Calculated properties

1. Ge (germanium), F in an interstitial position, 1E20 defects/cc, defect charge -1, free-carrier scattering off: HSE06 (partly with r2SCAN force constants) + T-matrix and Boltzmann transport (remark: the same calculation in r2SCAN missed its lab check on dopants that give free carriers) lattice thermal conductivity at 200 K 81.5 W/(m K), lattice thermal conductivity at 400 K 40.9 W/(m K), lattice thermal conductivity at 600 K 27.2 W/(m K)
2. single Zn atom on suspended graphene with a hexavacancy (one C6 ring missing) whose 6 rim atoms are each saturated with one H: r2SCAN+rVV10 (remark: not checked against measurements) barrier to pass through the sheet from where it lands 1.94 eV
3. gaseous CoF(CO)3⁻, doublet, anion of: tricarbonylfluorocobalt: ωB97X-D3(BJ) lowest Hirshfeld spin population on one carbonyl ligand -0.08, highest Hirshfeld spin population on one carbonyl ligand -0.03
4. Ruddlesden-Popper-type Sr2ZrO4, P42/ncm phase, no external stress: r2SCAN+rVV10 (remark: not checked against measurements) effective coordination number of Zr 6, largest displacement of Zr from its ideal site 0.00 Å, largest displacement of O from its ideal site 0.42 Å
5. bare Mo(110) slab, bis(cyclopentadienyl)dihydridomolybdenum adsorbed on a full inhibitor layer of bis(dimethylamino)dimethylsilane (bound by SiMe2(NMe2)2 → SiC6H17N2* + ½ H2; 2.0 per nm²), 1.54 nm² supercell, gas pressure 10 Pa: transition-state theory on optB88-vdW//r2SCAN+rVV10 (remark: not checked against measurements; with estimated vibrations) log10 of the equilibrium fractional coverage by the intact molecule, ignoring reactions (250 °C) -5.8
6. the reaction SiCl2CH3* → CH3* + SiCl2* on Si-terminated TiSi(210) (axes b < c < a): harmonic transition-state theory on rev-vdW-DF2 (remark: this method missed its lab check on barriers) log10 of the forward rate constant in s⁻¹ (200 °C) -0.9, log10 of the forward rate constant in s⁻¹ (300 °C) 1.5, log10 of the forward rate constant in s⁻¹ (400 °C) 3.2, log10 of the backward rate constant in s⁻¹ (300 °C, per site at unit coverages) 7.6
7. ZnO (zinc oxide), C replacing O, charge -1, Cs symmetry, local vibrational mode: the 3rd highest of 3: HSE06 at r2SCAN's lattice (remark: its lab check passed, but had no case like this; may lie within the host's longitudinal optical band) harmonic wavenumber 596 cm-1
8. short-circuited Ru(0001)/Hf0.5Zr0.5O2(111)/Ru(0001) capacitor with a polar Pca2_1 film, 6 cation planes thick, ordered alloy, hcp Ru strained to fit the film, abrupt single-domain model, polarization counted from cubic fluorite, with 1 O added for each outermost cation at its top interface, at the bottom electrode: TASK on r2SCAN+rVV10 geometries (remark: the same calculation in r2SCAN+rVV10 missed its lab check; includes any change in the interface's bonding) change in the electron barrier on polarization switching (pointing away from the electrode minus toward it) -0.18 eV
9. dissociation step *CFCO → *CF + *CO on the (211) facet of Rh: harmonic transition-state theory on rev-vdW-DF2 (remark: this method missed its lab check on barriers) log10 of the forward rate constant in s⁻¹ (200 °C) 6.2, log10 of the forward rate constant in s⁻¹ (300 °C) 7.5, log10 of the forward rate constant in s⁻¹ (400 °C) 8.5, log10 of the backward rate constant in s⁻¹ (300 °C, per site at unit coverages) -2.4
10. gallium zinc oxide (amorphous, 5 Ga per 1 Zn), O atom (of a hydroxyl; neighbours Ga at 1.92 Å (which has 4 O), Ga at 2.17 Å (4 O); H at 0.974 Å; 0.97 Å from the defect) at interstitial H (charge -1; as a hydroxyl; nearest metals Ga at 2.3 Å, Zn at 2.4 Å, Ga at 2.5 Å, Ga at 2.6 Å and Ga at 2.7 Å): r2SCAN ΔSCF (remark: a learned potential made the glass; metals trap two of the electrons, and in HSE06 such forms are almost never as stable as charge +1; includes a lasting rearrangement of the glass; without the cell's charged background, about 0.2 eV higher per unit of positive charge) core-level O 1s binding-energy shift (relative to its element's mean in the defect-free film) 1.56 eV
11. Co(0001) (clean surface), Mo atom (bonded to 6 F) of intact adsorbed MoF6, θ = 1.19 nm⁻²: r2SCAN on r2SCAN+rVV10 geometries (remark: at best metastable, as a reacted form is lower) Bader charge of Mo (ground state) 2.79 e, Bader charge of Mo (with the core hole, counting its charge) 2.40 e, local spin moment of Mo (ground state) 0.93 μB, local spin moment of Mo (with the core hole) 2.09 μB, adsorbate's gain of Bader electrons with the core hole (which overstates the charge transfer) 1.31
12. cleavage of the GeH(OH)–H bond in gas-phase GeH2(OH): B2GP-PLYP-D3(BJ)//ωB97X-D3(BJ) (remark: not checked against measurements) bond dissociation energy at 0 K 1.75 eV
13. otherwise H-terminated Si(001)-(2×1) with a top layer of Ge, reaction GeH2* → Ge* + H2(g) (elimination from an adsorbed fragment; the group's H leaves with one of its own H atoms) bridging neighbouring atoms of two dimers in one row (Ge and Ge), in-plane supercell area 2.36 nm²: transition-state theory on RPBE//r2SCAN+rVV10 (remark: not checked against measurements; a lower path may exist) log10 of the rate constant of crossing the barrier in s⁻¹ (400 °C) 3.2, log10 of the rate constant of crossing the barrier in s⁻¹ (600 °C) 5.6, log10 of the rate constant of crossing the barrier in s⁻¹ (800 °C) 7.2, log10 of the rate constant of crossing the barrier in s⁻¹ (1000 °C) 8.3
14. surface step NH* + O* → OH* + N* over Si-terminated CoSi2(111): harmonic transition-state theory on r2SCAN+rVV10//rev-vdW-DF2 (remark: the same calculation in rev-vdW-DF2 missed its lab check on barriers; the surface itself rearranges) log10 of the backward rate constant in s⁻¹ (300 °C, per site at unit coverages) 7.7
15. diamond cubic Si in Fd-3m, interstitial H, with the pure elements as reservoirs: DFT-HSE06 (remark: not checked against measurements) formation energy with Fermi level in mid gap 1.44 eV, most stable charge with Fermi level in mid gap 1 e, formation energy with Fermi level at valence band top (charge +1) 0.87 eV, formation energy with Fermi level at valence band top (charge -1) 2.47 eV
16. freestanding ZrO2 membrane with (001) faces and 6 cation layers, derived from the tetragonal P42/nmc polymorph, NH3 adsorbed on both surfaces at 2 per 26 Å² each, indexed to lattice parameters 3.6, 3.6 and 5.2 Å: one-shot HSE06 on r2SCAN+rVV10 orbitals and geometries (remark: not checked against measurements) energy of the crystal that it was cut from relative to the bulk monoclinic (P21/c) phase 96.6 meV per cation